DFT results

Mg2CdZnO4 in P3m1 (P3m1 order with 20% unlike pairs) was studied in LDA (remark: doubtful: it includes the strain energy of another functional's geometry), where its energy per atom referenced to the P3m1-ordered phase with 40% unlike pairs equals 5.853 meV/atom.